InSbSe (Pm), sheet, 2 layers; r²SCAN+D3(BJ); electron effective mass m*: 0.27 m0
CsK2CdF5 (Immm); SOGGA; electron effective mass m*: 0.53 m0
Si2S3 (R-3); r²SCAN+rVV10; electron effective mass m*: 0.60 m0
Ba2Sr3Au2O8 (Fmm2); r2SCAN; electron effective mass m*: 0.55 m0
CdSbO3 (R3); r2SCAN; electron effective mass m*: 1.05 m0
HfTi2SiO8 (Imm2); PBEsol; electron effective mass m*: 1.60 m0
Mg3BeC2 (Pn-3m); PBEsol; electron effective mass m*: 0.26 m0
CdTiTeO6 (P312); OFR2; electron effective mass m*: 0.45 m0
PtOF2 (Pca2_1); GAM; electron effective mass m*: 2.01 m0
K2ScInO4 (P2/m); PBEsol; electron effective mass m*: 0.36 m0
ScSb3Se4Te2 (Pm); r²SCAN+D3(BJ); electron effective mass m*: 0.37 m0
Na9Ta2VTe12 (P3m1); r2SCAN; electron effective mass m*: 0.89 m0
Cd4AsSe2I (I-4); HLE17; electron effective mass m*: 0.12 m0
BaCa3Mg4P4H4 (I4mm); r2SCAN; electron effective mass m*: 0.40 m0
Sr5CaHfO8 (Immm); PBEsol; electron effective mass m*: 0.50 m0
CdAlCl4 (P-1), sheet, 2 layers; LDA; electron effective mass m*: 0.83 m0
Cu2HgSiSeSTe2 (Cm); r2SCAN; electron effective mass m*: 0.16 m0
NaTlCl4 (I4_1/a); PBEsol; electron effective mass m*: 0.45 m0
InGa3Se3S (Pm), sheet, 2 layers; LDA; electron effective mass m*: 0.16 m0
Mn3BeSe4 (P-43m); HSE06 (remark: not the ground state); electron effective mass m*: 1.68 m0
Sn3S4Se2 (C2/m); rev-vdW-DF2 (remark: doubtful); electron effective mass m*: 0.33 m0
Rb2PBr5 (I4mm); r2SCAN; electron effective mass m*: 0.63 m0
Sn2NiF6 (P-3), sheet, 1 layer; rVV10; electron effective mass m*: 3.08 m0
LaFI2 (P6_3/mmc); rVV10; electron effective mass m*: 1.24 m0